Formula	Space group	Case	Theory	Volume [Å³/atom]
InAl$_{2}$P$_{3}$	#25	+1% axial strain in the [010] direction	GFN1-xTB (tight binding)	23.1
Mo4SSe7	Pm	-0.75% biaxial strain in the (001) plane	rev-vdW-DF2	19.9
BaPbIrO4	I4mm	-	MACE-MPA-0 (machine-learned potential)	15.4
Ge2SbInS5	P3m1	-	LDA	20.5